Relaxed structures from a DFT study of the aqueous oxidation of the Si-H bond of Si(GeH3)2(SiH3)-H (a cluster model of SiGe) by H2O2; 3 further explicit waters

They can include metastable forms and fragments. Learned potentials proposed many of the starting structures.

An intermediate (2 Ge, 18 H, 5 O and 2 Si atoms, singlet), relaxed in B3LYP-D4 in a continuum of water:
27
pbc="F F F"
Si -0.254 -2.562 0.643
Si 0.901 -0.785 -0.353
Ge 2.216 -2.354 -1.829
Ge -0.117 0.31 -2.225
H 2.16 -0.236 0.241
O -1.235 0.671 1.003
O 0.223 0.578 0.946
O -1.685 3.05 0.432
O 0.987 3.116 0.133
O -1.813 0.181 3.416
H -1.216 -2.2 1.721
H 0.718 -3.525 1.235
H -1.013 -3.303 -0.404
H 1.418 -3.405 -2.668
H 3.264 -3.232 -1.068
H 3.088 -1.636 -2.911
H -1.338 1.201 -1.902
H 0.921 1.22 -2.929
H -0.574 -0.727 -3.28
H -1.471 0.489 2
H -1.717 -0.776 3.557
H -0.75 3.306 0.213
H -1.481 1.685 0.759
H 1.283 3.049 -0.788
H 0.853 2.18 0.423
H -2.177 3.109 -0.403
H -1.187 0.592 4.035
